Calculated properties

Q: What does RPBE give for a Si DB backed by three O atoms near the Si0.75Ge0.25(001)/SiO2 interface, Si0.75Ge0.25 strained to Si (3.6 Å into the amorphous SiO2 from interface 2, total charge 0, reaction: Si-H + NH3 → Si-NH2 + H2) (remark: one path at one site in one model; the reactants have a lower arrangement; the products have a lower arrangement; not checked against measurements)?
A: The energy change of the reaction (products minus reactants) is -0.31 eV.